First-principles data

PBEsol run on Ir1 K4 O4 (space group I4/m, No. 87) (remark: doubtful) finished: maximum local spin moment = 1.107 μ_B
PBEsol run on Co2GeSi (space group P21), (001) surface, 13.5 Å film finished: surface energy = 2.22 J/m^2